First-principles data

DFT-PBEsol gives a (0 0 1) slab of Ta4Nb in I4/m, #87 (11.5 Å thick film) an electronic density of states near the Fermi level (within about 0.2 eV) of 1.088 states/eV per atom.